Within harmonic transition-state theory on rev-vdW-DF2, the reaction MoH2Cp2* → MoHCp2* + H* on Mo(110) precovered with 11.4 H per nm² (1.75 nm² surface supercell) (remark: this method missed its lab check on clean surfaces' barriers; may be too fast, as any rise to the separated fragments isn't counted) is found to have a log10 of the reaction probability per collision from the gas (300 °C, if the layer doesn't block it) of 0.0.